Relaxed structures from a DFT study of the gas-phase oxidative addition Ir(acac)(cod) + SiH2Cl2 → IrH(SiHCl2)(acac)(cod); acac: acetylacetonate, cod: 1,5-cyclooctadiene

They can include metastable forms and fragments. Learned potentials proposed many of the starting structures.

A free molecule (13 C, 2 Cl, 21 H, 1 Ir, 2 O and 1 Si atoms, singlet), relaxed in ωB97X-D3(BJ):
40
pbc="F F F"
Ir -0.565 0.324 0.13
C -1.776 -3.697 1.158
H -1.5 -3.679 2.222
H -2.851 -3.466 1.09
H -1.591 -4.695 0.74
C -1.024 -2.616 0.426
O -1.068 -1.475 0.997
C -0.358 -2.917 -0.768
H -0.437 -3.938 -1.141
C 0.506 -2.042 -1.455
C 1.279 -2.553 -2.646
H 2.322 -2.211 -2.581
H 0.836 -2.104 -3.549
H 1.246 -3.646 -2.734
O 0.714 -0.825 -1.167
C 0.506 0.821 2.159
H 0.1 0.035 2.803
C 1.5 0.471 1.28
H 1.807 -0.579 1.256
C 2.378 1.46 0.534
H 3.377 1.015 0.413
H 2.521 2.354 1.159
C 1.842 1.849 -0.859
H 2.272 2.816 -1.175
H 2.177 1.101 -1.59
C 0.33 1.916 -0.963
H -0.035 1.897 -1.996
C -0.528 2.472 0.011
H -1.496 2.829 -0.35
C -0.033 3.167 1.28
H 0.924 3.664 1.061
H -0.737 3.977 1.528
C 0.097 2.239 2.5
H 0.813 2.665 3.226
H -0.873 2.186 3.016
Cl -1.759 -0.31 -3.284
Si -2.324 0.226 -1.351
H -3.049 1.505 -1.568
Cl -3.813 -1.12 -0.832
H -1.734 0.885 1.02
